Simulation summary

Formula & Case & Theory & Remark & Initial-state Sn 3d binding-energy shift from the perfect crystal (mean over 2 atoms 1.6 Å from the defect's centre) [eV] & Initial-state Sn 3d binding-energy shift from the perfect crystal (one atom 3.5 Å from the defect's centre) [eV] & Initial-state Sn 3d binding-energy shift from the perfect crystal (one atom 3.6 Å from the defect's centre) [eV] \\
\hline
rutile SnO2 & F(O)-V(O) associate, charge +1 & r2SCAN & such values missed their lab check, which had only other elements & 0.72 & 0.43 & 0.81 \\